| formula | case | theory | result |
|---|---|---|---|
| TiO₂ model cluster Ti(OH)₃-OTi(OH)₃ at the second intermediate of its titanium–oxygen bond cleavage by H₃PO₄ in aqueous medium | 1 further explicit water, etchant at 1 mol/L, a path on which the metal first binds the new group; at this point: with the bond whole and a new group other than water on the metal | B3LYP-D4/C-PCM | length of the Ti–O bond to the leaving group 2.014 Å |
| transition state 2 of the Ti(OH)₃-OTi(OH)₃ + HF₂⁻ reaction in aqueous solution (Ti–O scission, cluster model of TiO₂) | 1 further explicit water, etchant at 1 mol/L, a path on which the metal first binds the new group; at this point: Ti-F forms | B3LYP-D4/C-PCM | length of the Ti–O bond to the leaving group 1.926 Å; magnitude of the imaginary frequency ν‡ 145 1/cm; bond-forming Ti–F distance 2.468 Å; angle of the bond being formed to the leaving-group bond 89 deg |
| TS1 (Ti(OH)₃-OTi(OH)₃ + HF, Ti–O cleavage, TiO₂ cluster model, aq.) | 2 further explicit waters, etchant at 1 mol/L, a path on which the metal first binds the new group; at this point: Ti-F forms | B3LYP-D4/C-PCM | length of the Ti–O bond to the leaving group 1.806 Å; magnitude of the imaginary frequency ν‡ 122 1/cm; bond-forming Ti–F distance 2.777 Å; angle of the bond being formed to the leaving-group bond 80 deg |
| gas-phase proton-transfer reaction Ti(OH)₂F₂ + H₂O → Ti(OH)₃F + HF | - | ωB97X-D3(BJ) | distance between the newly bonded Ti and O atoms in the first product 1.79 Å; BO_Mayer(Ti–O) of the new bond in product 1 1.07; Hirshfeld charge of Ti in the first product 0.73 e; H-F bond length in the second product (bond formed by the reaction) 0.93 Å; second-product Mayer bond order for the newly created H–F bond 0.97 |
| first transition state (TS1) in the aqueous reaction of F⁻ with Ti(OH)₃-OTi(OH)₃ (TiO₂ model cluster, Ti-O scission) | no further explicit waters, etchant at 1 mol/L, a path on which the metal first binds the new group; at this point: Ti-F forms | B3LYP-D4/C-PCM | length of the Ti–O bond to the leaving group 1.815 Å; magnitude of the imaginary frequency ν‡ 112 1/cm; bond-forming Ti–F distance 2.723 Å; angle of the bond being formed to the leaving-group bond 86 deg |